Computed values

LuAl3N4 (space group P3m1), substitutional Cd impurity at the Al site (Cd_Al) (site 3 of 3), 16.7% Cd doping by HSE => calculated gap between filled and empty levels 0.000 eV
hcp zirconium, (0001) slab, d_slab = 15.4 Å by RPBE => work function 4.07 eV [experiment: Zr (hcp, P63/mmc): work function 4.1 eV (298.15 K)]
TaNb3Mo2 (space group P-3m1) by DFT-LDA => calculated band gap 0.00 eV
CoNiAl5 (space group Cm), (010) slab, d_slab = 5.6 Å by GGA-PBEsol => mean distance to the nearest neighbour 2.368 Å, distance between the film's outermost nuclei 4.962 Å, shortest distance between two atoms 2.300 Å